Calculated properties

Crystal  Symmetry  Case  Method  Result
Hf13Zn14CuO42  P1  -  HSE  volume 11.5 Å³/atom
In2ZnGeN4  I-42m  neutral vacancy on the Ge sublattice (VGe), Ge-rich conditions  r²SCAN  formation energy 5.43 eV